Simulation summary

wurtzite AlN (space group P63mc), Hf on Al's site next to Ti on Al's site, charge -1, spin 3/2, about C1 symmetry, nucleus: Al with 4 N at 1.82 to 1.91 Å, 3.18 Å from the atom with the most spin by HSE06 (remark: the ground state is unsure; the isotropic part lacks core polarization) -> isotropic component of the aluminum-27 hyperfine interaction 12.2 MHz, ²⁷Al anisotropic hyperfine constant b (A∥ = a + 2b) 0.72 MHz
alpha-aluminium oxide (space group R-3c), silicon-oxygen pair (Si_Al–O_i), charge 0, spin 1/2, about C1 symmetry, nucleus: Al with 7 O at 1.87 to 2.15 Å, 1.87 Å from the atom with the most spin by r2SCAN on HSE06 geometries (remark: this charge is never the stable one; the isotropic part lacks core polarization) -> isotropic component of the aluminum-27 hyperfine interaction -26.4 MHz, ²⁷Al anisotropic hyperfine constant b (A∥ = a + 2b) 0.79 MHz
alpha-quartz germanium oxide (space group P3_121), aluminum-yttrium pair (Al_Ge–Y_Ge), charge -1, spin 1/2, about C1 symmetry, nucleus: Al with 4 O at 1.72 to 1.81 Å, part of the defect, 1.81 Å from the atom with the most spin by HSE06 (remark: the isotropic part lacks core polarization) -> isotropic component of the aluminum-27 hyperfine interaction -28.4 MHz, ²⁷Al anisotropic hyperfine constant b (A∥ = a + 2b) 1.33 MHz